r2SCAN run on CeFe4Al8 (I4/mmm, no. 139) finished: n(Ce 5d) per atom summed over filled states = 2.9, normalized first moment of the occupied Ce 5d projected density of states about EF = -2.64 eV, n(Ce 4f) per atom summed over filled states = 1.0, normalized first moment of the occupied Ce 4f projected density of states about EF = -0.60 eV, n(Fe 3d) per atom summed over filled states = 6.9, normalized first moment of the occupied Fe 3d projected density of states about EF = -2.19 eV
r2SCAN run on Ti2Mn3Si4 (Cmce) finished: n(Ti 3d) per atom summed over filled states = 3.0, normalized first moment of the occupied Ti 3d projected density of states about EF = -1.97 eV, n(Mn 3d) per atom summed over filled states = 6.0, normalized first moment of the occupied Mn 3d projected density of states about EF = -2.10 eV, n(Si 3p) per atom summed over filled states = 3.0, normalized first moment of the occupied Si 3p projected density of states about EF = -4.16 eV
r2SCAN run on KAg2SnF8 (P2/m, no. 10) finished: n(Sn 5p) per atom summed over filled states = 0.7, barycentre of the filled part of the Sn 5p band referenced to the valence band edge Ev = -5.26 eV, n(F 2p) per atom summed over filled states = 5.6, barycentre of the filled part of the F 2p band referenced to the valence band edge Ev = -3.59 eV
r2SCAN+rVV10 run on Cs4Y3UTe8 (R-3m, no. 166) finished: n(Cs 5p) per atom summed over filled states = 6.0, barycentre of the filled part of the Cs 5p band referenced to the valence band edge Ev = -9.89 eV, n(Y 4d) per atom summed over filled states = 1.8, n(U 6d) per atom summed over filled states = 2.0, n(U 5f) per atom summed over filled states = 3.2, barycentre of the filled part of the U 5f band referenced to the valence band edge Ev = -0.14 eV
r2SCAN run on Lu3Y13O24 (P1, no. 1) finished: n(Lu 5d) per atom summed over filled states = 1.2, barycentre of the filled part of the Lu 5d band referenced to the valence band edge Ev = -2.11 eV, n(Lu 4f) per atom summed over filled states = 14, barycentre of the filled part of the Lu 4f band referenced to the valence band edge Ev = -1.39 eV, n(Y 4d) per atom summed over filled states = 1.2, barycentre of the filled part of the Y 4d band referenced to the valence band edge Ev = -2.08 eV
r2SCAN run on MgIn6Sn (P4/mmm, no. 123) finished: n(In 5s) per atom summed over filled states = 1.3, normalized first moment of the occupied In 5s projected density of states about EF = -4.69 eV, n(In 5p) per atom summed over filled states = 1.9, normalized first moment of the occupied In 5p projected density of states about EF = -3.58 eV, n(Sn 5s) per atom summed over filled states = 1.6, normalized first moment of the occupied Sn 5s projected density of states about EF = -6.37 eV
r2SCAN run on praseodymium diarsenide (P2_1/c, no. 14) finished: n(Pr 5d) per atom summed over filled states = 2.1, n(As 4s) per atom summed over filled states = 1.6, barycentre of the filled part of the As 4s band referenced to the valence band edge Ev = -10.67 eV, n(As 4p) per atom summed over filled states = 3.5, barycentre of the filled part of the As 4p band referenced to the valence band edge Ev = -2.80 eV
r2SCAN+rVV10 run on TlCoPaSe3 (Cmcm, no. 63) finished: n(Pa 5f) per atom summed over filled states = 1.8, normalized first moment of the occupied Pa 5f projected density of states about EF = -1.60 eV, n(Se 4p) per atom summed over filled states = 4.4, normalized first moment of the occupied Se 4p projected density of states about EF = -3.73 eV
r2SCAN+rVV10 run on Y10Sb3Se7 (C2/m, no. 12) finished: n(Y 4d) per atom summed over filled states = 2.1, n(Sb 5s) per atom summed over filled states = 1.5, normalized first moment of the occupied Sb 5s projected density of states about EF = -10.28 eV, n(Sb 5p) per atom summed over filled states = 3.9, normalized first moment of the occupied Sb 5p projected density of states about EF = -3.24 eV, n(Se 4p) per atom summed over filled states = 4.6
r2SCAN run on Ti2RhPd (P4/mmm, no. 123) finished: n(Ti 3d) per atom summed over filled states = 2.8, normalized first moment of the occupied Ti 3d projected density of states about EF = -2.06 eV, n(Rh 4d) per atom summed over filled states = 8.3, normalized first moment of the occupied Rh 4d projected density of states about EF = -3.33 eV, n(Pd 4d) per atom summed over filled states = 9.2, normalized first moment of the occupied Pd 4d projected density of states about EF = -3.80 eV
r2SCAN run on La5Cu4GaAl15 (I4mm, no. 107) finished: n(Ga 4s) per atom summed over filled states = 1.0, normalized first moment of the occupied Ga 4s projected density of states about EF = -7.45 eV, n(Ga 4p) per atom summed over filled states = 2.3, normalized first moment of the occupied Ga 4p projected density of states about EF = -3.38 eV, n(Al 3p) per atom summed over filled states = 2.2, normalized first moment of the occupied Al 3p projected density of states about EF = -3.11 eV
r2SCAN run on Pd2AuAs (Cmcm, no. 63) finished: n(As 4p) per atom summed over filled states = 3.4, normalized first moment of the occupied As 4p projected density of states about EF = -5.04 eV